Calculated properties

According to HSE06, VTiTaO₆ (space group P4₂nm, #102) has a total magnetic moment per atom of 0.22 μB/atom.
According to HSE06, In2Al5As4P3 (space group R3m) (-0.5% biaxial strain in the (0001) plane) has a theoretical band-gap energy of 1.52 eV.
According to PBEsol, Sc₃AuIn₂ (space group P4/mmm, #123) has an electronic density of states near the Fermi level (within about 0.4 eV) of 0.849 states/eV per atom.
At the r2SCAN level, RbGeH3 (space group P21/m) shows a directionally averaged hole effective mass (harmonic mean) of 1.109 m0 and a maximum phonon frequency at Γ (simulation cell) of 1799 cm⁻¹.